[LAK on r2SCAN geometries] amorphous Ga-Zn-O with Ga:Zn = 5:1, Ga atom (neighbours O at 1.88, 1.88, 1.90 and 2.28 Å; H at 1.61 Å; nearest metal Ga at 2.97 Å; 1.61 Å from the defect) at an O vacancy holding one H (charge +1; as H on metal; the missing O was bonded to 3 Ga; nearest metals Ga at 1.8 Å, Ga at 2.2 Å, Ga at 2.4 Å, Ga at 3.3 Å and Ga at 3.5 Å) (remark: such values missed their lab check; a learned potential made the glass): ⁷¹Ga QCC (C_Q) = -12.8 MHz, EFG asymmetry parameter η = 0.53